First-principles data

| Formula | Space group | Case | Theory | Remark | Result |
|---|---|---|---|---|---|
| clean α-Al₂O₃(0001) slab | - | surface Al atom (bonded to 3 O, and to C and Zn of the adsorbate; 0.3 Å above the adsorbate-free surface's top heavy atom) beside intact adsorbed ZnEt2, surface coverage 0.73 nm⁻² | r2SCAN+rVV10 | at best metastable, as a reacted form is lower | shortest bond length Al-O 1.71 Å; longest bond length Al-O 1.72 Å; bond length Al-C (to the adsorbate) 2.31 Å; bond length Al-Zn (to the adsorbate) 2.71 Å |
| interfacial F at coincident Mo(110)/Ru(0001) | - | 1 solute per 1.05 nm², 15:16 surface unit cell match, twist angle 24.7°, Ru strain 3% and 0.9% | RPBE | the same calculation in r2SCAN missed its lab check; an idealized interface, with no sites tried inside the Ru | Rice-Wang change in the work of separation per solute atom (negative if embrittling) (solute on the Mo fracture surface) -3.76 eV |
| gas-phase dissociation AlCl(NHtBu)⁺ (rearranged) → AlCl⁺ + NHtBu | - | - | ωB97M-V//ωB97X-D3(BJ) | not checked against measurements | dissociation energy at 0 K 4.91 eV |
| a parallel bilayer of MoSe2 sliding from AbA BcB to AbA CaC stacking | - | under a vertical pressure of 8 GPa, sites lettered from the bottom, anions in capitals | optB86b-vdW | the same calculation in r2SCAN+rVV10 missed its lab check; sensitive to the choice of valence shells | width of a shear domain wall (Frenkel-Kontorova model) 1.90 nm |
| a-In–Ga–Zn–O with cation ratio In:Ga:Zn = 2:1:1 | - | O atom (bonded to 4 In; 3.79 Å from the defect) at an O vacancy holding one H (charge -1; as H on metal; the missing O was bonded to 3 In and 1 Zn; nearest metals In at 2.0 Å, In at 2.1 Å, Zn at 2.3 Å, In at 2.5 Å and Zn at 3.3 Å) | LAK on r2SCAN geometries | such values missed their lab check; a learned potential made the glass; it may ionize in a larger cell; metals trap two of the electrons, and in HSE06 such forms are almost never as stable as charge +1; includes a lasting rearrangement of the glass; the sign means little, as η is near 1 | quadrupole coupling C_Q of ¹⁷O 2.27 MHz |
| clean RuAl(110) | - | Br atom (bonded to Si; one of 2 alike) of intact adsorbed SiBr4, surface coverage 1.00 nm⁻² | r2SCAN ΔSCF on r2SCAN+rVV10 geometries | not checked against measurements; at best metastable, as a reacted form is lower; a charge-transfer final state, so the main line may lie higher | core-level Br 3d5/2 binding-energy shift (relative to Br bonded to Si in gaseous SiBr4, after adding the adsorbate-free surface's work function) -1.38 eV; final-state (screening) part of the Br 3d5/2 shift (relative to Br bonded to Si in gaseous SiBr4, after adding the adsorbate-free surface's work function) -2.21 eV |
| C1 (CaF2-type) CoSi₂ with Ag substituted on Si sites at the Σ11 (113)[1-10] symmetric tilt grain boundary | - | one segregated atom for every 0.94 nm² of boundary | RPBE | not checked against measurements; the fracture surfaces are metastable | Rice-Wang change in the work of separation per solute atom (negative if embrittling) (solute at its most stable site on either fracture surface) -0.72 eV |
| gas-phase dissociative ionization e⁻ + MgCl(OMe) → MgCl⁺ + OCH3 + 2 e⁻ | - | - | CCSD(T)//ωB97X-D3(BJ) | not checked against measurements | thermochemical threshold energy at 0 K 11.86 eV |
| the reaction Mo(CO)5* → Mo(CO)4* + CO* on Mo(321) | - | - | rev-vdW-DF2 | the barrier may be too low, as DFT didn't follow the whole path | Mo-C distance in the transition state (breaking bond) 2.71 Å; magnitude of the transition state's imaginary frequency (rigid slab) 23 cm-1; net Bader charge on the adsorbate in the transition state -3.23 e; zero-point correction to the forward barrier 0.03 eV |
| InGaZnO₄ (amorphous, low density, 5.24 g/cm³) | - | O atom (bonded to 3 In and 1 Zn; 3.28 Å from the defect) at an O vacancy (charge +2; the missing O was bonded to 2 In and 1 Ga; nearest metals In at 2.4 Å, Ga at 2.5 Å, In at 2.6 Å, Ga at 3.2 Å and In at 3.4 Å) | HSE06 on r2SCAN geometries | such values missed their lab check; a learned potential made the glass | quadrupole coupling C_Q of ¹⁷O 3.17 MHz |
| monoclinic (P21/c) ZrO2 with Gd on 6.25% of the cation sites and compensating vacancies on 1.56% of the O sites | - | clamped to the polar phase's (001) plane at -3% biaxial strain, in its own lowest orientation, one quasi-random Zr30Gd2O63 cell | HSE06 on r2SCAN+rVV10 geometries | not checked against measurements; the monoclinic phase is strongly distorted | energy relative to the polar Pca21 film -31.1 meV per formula unit |
| gas-phase dissociation Ru(allyl)I(CO)3⁺ → Ru(allyl)I(CO)2 + CO⁺ | - | - | ωB97M-V//ωB97X-D3(BJ) | not checked against measurements | dissociation energy at 0 K 7.63 eV |
| bare Si(100), with buckled dimers (p(2×2)) | - | C atom (bonded to 3 H and C; one of 2 alike) of intact adsorbed acetylacetone (enol), coverage 0.85 per nm² | r2SCAN+rVV10 | at best metastable, as a reacted form is lower | bond length C-H 1.09 Å; bond length C-C 1.52 Å; height above the adsorbate-free surface's top heavy atom 2.0 Å |
| SiClCH₃* -> SiCH₃* + Cl* on PtSi(011) with Si termination, in the b < a < c setting | - | - | rev-vdW-DF2 | this method missed its lab check | activation barrier from the adsorbed reactant 0.32 eV |
| Mg/Hf co-substituted AlN in the layered hexagonal phase, kept flat, with cation-site fractions of 12.5% and 12.5%, respectively | - | fully relaxed, single Al₃₆Mg₆Hf₆N₄₈ SQS | r2SCAN | not checked against measurements | lattice constant a 3.383 Å; lattice constant c 4.260 Å |
| unsupported 8-cation-layer HfO₂ (100) slab cleaved from the tetragonal P42/nmc phase | - | orientation referred to a 3.6 Å × 3.6 Å × 5.2 Å cell, in-plane strain εxx = εyy = +3%, uncovered faces | HSE06 on r2SCAN+rVV10 geometries | not checked against measurements; the film left that phase as it relaxed, and what it became depends on the search; the k-mesh can miss a band edge | ionisation energy (mean of both faces) 6.82 eV; electron affinity (mean of both faces) 1.49 eV; computed band gap (counting any surface states) 5.33 eV |
| LaPd₅ | P6/mmm | after r2SCAN structural relaxation | PBEsol + Boltzmann transport with a constant mean free path | the same calculation in r2SCAN missed its lab check | apparent carrier density from the size of the mean Hall coefficient at 295 K 3.37 ×10²² cm⁻³; Hall mobility at 295 K per nm of mean free path 1.58 cm²/(V s) |
| reaction Cu(dmap)2* → Cu(CH3N(CH3)CH2CH(CH2)O)(dmap)* + H* on Al-terminated θ-CuAl2(001) precovered with 21.9 Cu per nm² | - | 1.83 nm² cell, dmap: 1-dimethylamino-2-propoxide | rev-vdW-DF2 | this method missed its lab check on clean surfaces' barriers; the layer has a lower arrangement that the search missed; the barrier may be far too high, as the path may not begin at the reactant's lowest pose; the surface itself rearranges; the layer rearranges into a lower form than its reference; the layer is metastable | energy of the transition state relative to the gas-phase reactant -2.26 eV |
| polar orthorhombic ZrO₂ with Ge substituting for 6.25% of the cations | - | in-plane cell vectors of the polar phase's (001) plane scaled by +2% biaxial strain, own orientation of lowest energy, one special quasi-random Zr₃₀Ge₂O₆₄ cell | HSE06 on r2SCAN+rVV10 geometries | not checked against measurements | highest filled level relative to the polar Pca21 film's (aligned at the anions) -0.02 eV; lowest empty level relative to the polar Pca21 film's (aligned at the anions) -0.04 eV |
| dissociation of adsorbed PF into adsorbed F and adsorbed P on Si-terminated RhSi(011) with the MnP structure (b < a < c setting) | - | - | r2SCAN+rVV10//rev-vdW-DF2 | the same calculation in rev-vdW-DF2 missed its lab check | activation barrier from the adsorbed reactant 0.48 eV |
| 4H-SiC | - | B substitutional on Si, 4H host, defect with net charge -1 on the hexagonal silicon lattice site | r2SCAN | - | on-site force constant of B (softest direction) 15.1 eV/Å²; on-site force constant of B (intermediate direction) 15.8 eV/Å²; on-site force constant of B (stiffest direction) 15.8 eV/Å² |
| Al substituting for Sc at the coincidence interface of Al3Sc(111) with Ti(0001) | - | one antisite atom per 0.87 nm², matched at 1:4 surface cells, rotated by 0°, Ti strained by -1.6% and -1.6% | PBEsol | the same calculation in r2SCAN missed its lab check; an idealized interface, with no sites tried inside the Ti; the conductor would break within itself first | Rice-Wang change in the work of separation per antisite atom (negative if embrittling) (antisite atom on the Al3Sc fracture surface) 0.61 eV |
| gas-phase dissociative ionization e⁻ + PH2(NEtMe) → PH(NEtMe)⁺ + H + 2 e⁻ | - | - | r2SCAN-D4//ωB97X-D3(BJ) | not checked against measurements | thermochemical threshold energy at 0 K 9.65 eV |
| transition state of the gas-phase silylation MoH2Cp2 + SiH4 → MoH2(SiH3)Cp + CpH | - | singlet PES | ωB97X-D3(BJ) | - | Mo-C distance (breaking bond) 2.17 Å; Mo-C Mayer bond order (breaking bond) 1.81; H-Si distance (breaking bond) 2.10 Å; H-Si Mayer bond order (breaking bond) 0.18; Mo-Si distance (forming bond) 2.47 Å; Mo-Si Mayer bond order (forming bond) 0.86 |